Computed values

Q: What does PBEsol give for Nb$_{3}$Au$_{5}$ (Im-3m) (remark: doubtful: the cell is unstable against strain in DFT)?
A: The elastic modulus C$_{11}$ is 151.8 GPa, the elastic modulus C$_{12}$ is 207.9 GPa and the elastic modulus C$_{44}$ is 64.28 GPa.

Task: estimate the PET-OMat-S (machine-learned potential) result for ZnCu$_{2}$Ge (Fm-3m) (remark: doubtful: the cell is unstable against strain in DFT).
Answer: elastic modulus C$_{11}$ 77.98 GPa, elastic modulus C$_{12}$ 106.2 GPa and elastic modulus C$_{44}$ 17.88 GPa